DFT results

## gaseous Ni(allyl), name: (allyl)nickel
B2GP-PLYP-D3(BJ)//ωB97X-D3(BJ) results
remark: not checked against measurements
vertical IP: 6.99 eV
first adiabatic ionization energy: 6.29 eV
vertical electron affinity (VEA): 0.67 eV
adiabatic electron affinity (EA_a): 0.69 eV
VDE of the anion: 0.76 eV

## breaking of the Si-O bond in a cluster model of SiO₂, Si(OH)₃-OSi(OH)₃, on reaction with F⁻ in the aqueous phase, 1 further explicit water, etchant at 1 mol/L, associative path
r²SCAN-D4/SMD//B3LYP-D4 results
remark: this method missed its lab check; with so few waters the separated reactants lie too high, so the etchant seems too reactive
ΔG_RC relative to isolated reactants (T = 25 °C): -48.3 kJ mol⁻¹
free energy of the Si–F bond-forming transition state TS1 relative to the isolated reactants at 25 °C: -15.9 kJ mol⁻¹
G(adduct intermediate) − G(separated reactants) at 25 °C: -31.2 kJ mol⁻¹
ΔG_TS2 relative to the free reactants (Si-O breaking, T = 25 °C): 2.2 kJ mol⁻¹
Gibbs free energy change from the separated reactants to the product complex at 25 °C: -23.5 kJ mol⁻¹

## F-covered amorphous Al₂O₃ (7.2 F atoms/nm²), reaction Al(OCH3)2* + F* + CH3OH(g) → Al(OCH3)3* + HF(g) at a top Al atom (originally bonded to 2 O and 2 F), 1.11 nm² cell
rev-vdW-DF2//r²SCAN+rVV10 results
remark: not checked against measurements; a state may be metastable; one patch of a glass that a learned potential made; the surface is metastable, as it has a lower form
reaction energy of ligand uptake: 0.83 eV

## amorphous form of Ga₂O₃, H atom (neighbours Ga at 1.61 Å (which has 3 O), Ga at 1.77 Å (5 O); nearest O at 2.33 and 2.56 Å) at an O vacancy holding one H (charge +1; as H on metal; the missing O was bonded to 3 Ga; nearest metals Ga at 1.7 Å, Ga at 1.9 Å, Ga at 2.1 Å, Ga at 3.3 Å and Ga at 3.4 Å)
HSE06 on r²SCAN geometries results
remark: such values missed their lab check, which had only other elements; a learned potential made the glass
²H quadrupole coupling C_Q (eQV_zz/h): 0.085 MHz
EFG asymmetry parameter η: 0.43

## amorphous SiO₂ film surface with an areal OH density of 4.1/nm², reaction O-H* + TiCl4 → O-TiCl3* + HCl at a full inhibitor layer of acetic acid (bound by AcOH + OH* → C2H3O2* + H2O; 3.4 per nm²), 1.45 nm² cell, gas at 10 Pa
transition-state theory on r²SCAN+rVV10 results
remark: not checked against measurements; one patch of a glass that a learned potential made; the slab has a lower form; with estimated vibrations
Arrhenius activation energy at 250 °C, relative to the adsorbed state: 1.38 eV
log10 of the frequency factor for reaction of the adsorbed molecule in s⁻¹ at 250 °C: 13.1
log10 of the first-order rate constant for reaction of the adsorbed species, in s⁻¹, at 250 °C: -0.2
lg(k_rev/s⁻¹), T = 250 °C: 7.1
log10 of the reaction probability at 250 °C: -9.8

## a-InGaZnO₄ (cooling rate 3 K/ps), hydroxyl's O at interstitial H (charge +1)
r²SCAN with a full core hole results
remark: such values missed their lab check; a learned potential made the glass; most sites include a lasting rearrangement of the glass
O K-edge XAS leading-edge position at a cross section of 0.25 Mb, averaged across 15 absorbing sites, with 1 eV broadening and energies calibrated to the measured ZnO peak: 533.39 eV
min E_onset of the O K edge (15 sites, σ_abs = 0.25 Mb, broadening 1 eV, aligned to exp. ZnO peak): 532.75 eV
O K-edge onset (σ = 0.25 Mb, 1 eV broadening, calibrated to expt. ZnO peak, max. of 15 sites): 533.89 eV
site-to-site variation in the oxygen K-edge onset (1σ, 15 sites): 0.34 eV
E_centroid (O K-edge XAS, 528–548 eV, 1 eV broadening, calibrated to expt. ZnO peak, avg. of 15 sites): 539.36 eV
spectral centre of mass of the O K-edge absorption (528 to 548 eV, 1 eV smearing, calibrated using the measured peak of ZnO, minimum among 15 sites): 538.93 eV

## gaseous SnMeBr2⁻, singlet, anion of: dibromo(methyl)tin
ωB97X-D3(BJ) results
zero-point energy E_ZP: 0.998 eV
lowest harmonic frequency: 62 cm^-1
maximum harmonic wavenumber ν̃_max: 3151 cm^-1

## gas-phase dissociation Ru(acac)2(CO)2⁺ → Ru(acac)2(CO) + CO⁺, acac: acetylacetonato
ωB97M-V//ωB97X-D3(BJ) results
remark: not checked against measurements
D(0 K): 8.43 eV

## gaseous Mo(PhEt)2, name: bis(ethylbenzene)molybdenum
ωB97M-V//ωB97X-D3(BJ) results
Mo 4d contribution to the orbital from which the electron is removed in vertical ionisation: 84 %
H 1s contribution to the orbital from which the electron is removed in vertical ionisation: 4 %
Mo 5s contribution to the orbital from which the electron is removed in vertical ionisation: 4 %
RMS radius of the vertically ionized orbital: 1.6 Å

## HfZrO4 [P-1], Er on Zr's site, an ordered alloy, with the pure elements as reservoirs
rev-vdW-DF2 with HSE06 band edges results
remark: the guest's 4f shell is frozen; not checked against measurements
energy of defect formation with the Fermi level at the gap centre: 0.82 eV
most stable charge state with the Fermi level at midgap: -1 e

## amorphous In-Ga-Zn oxide (In:Ga:Zn = 1:3:2), O atom (bonded to 1 In, 2 Ga and 1 Zn; 3.47 Å from the defect) at interstitial H (charge -1; as a hydroxyl; nearest metals Ga at 2.4 Å, Ga at 2.5 Å, Ga at 2.5 Å, Ga at 2.7 Å and In at 3.3 Å)
LAK on r²SCAN geometries results
remark: such values missed their lab check; a learned potential made the glass; it may ionize in a larger cell; metals trap two of the electrons, and in HSE06 such forms are almost never as stable as charge +1; the sign means little, as η is near 1
nuclear quadrupole coupling constant C_Q of ¹⁷O: -3.02 MHz

## gaseous In(dmp), name: (3-dimethylaminopropyl)indium
binary-encounter-Bethe (BEB) theory on Hartree-Fock orbitals with an ωB97M-V threshold results
remark: not checked against measurements
k_ion (Maxwellian electrons, k_BT = 2 eV): 1.8e-15 m³/s
k_ion (Maxwellian electrons, k_BT = 3 eV): 8.4e-15 m³/s
k_ion (Maxwellian electrons, k_BT = 5 eV): 3.7e-14 m³/s
k_ion (Maxwellian electrons, k_BT = 10 eV): 1.5e-13 m³/s